Ru(0001) at full monolayer H* coverage on fcc sites, reaction MoCl5 → MoCl4* + Cl*, 1.01 nm² cell | r2SCAN+rVV10 | Mo–Cl separation at the saddle point for the bond that breaks 2.74 Å | minimum possible magnitude of the transition state's imaginary frequency 36 cm^-1 | zero-point energy difference between the transition state and the separated reactants 0.02 eV